First-principles data

| formula | symmetry | case | method | E_form (EF at midgap) [eV] |
|---|---|---|---|---|
| CuGaLa2Se5 | Cmc21 | Va_Se defect, Wyckoff position 4a at (0, 0.31, 0.34), chemical potentials most favourable to the defect | r2SCAN+rVV10 with HSE06 band edges | 1.38 |